Simulation summary

According to r²SCAN on r²SCAN+rVV10 geometries, reacted H2Se (split into HSe (on Ru) and H (on Ru)) on 0.25 ML O(hcp)/Ru(0001)-(2×2) (coverage 0.99 × 10¹⁴ cm⁻²) (remark: other products may be lower) has a work function after adsorption of 4.99 eV.
At the r²SCAN on r²SCAN+rVV10 geometries level, intact adsorbed BF3 on bare (110)-oriented molybdenum surface (coverage 0.89 × 10¹⁴ cm⁻²) shows a work function after adsorption of 4.76 eV.